DFT results

Q: What does WC give for ZnSiN2 (space group R-3m)?
A: The electron effective mass m* is 0.43 m₀.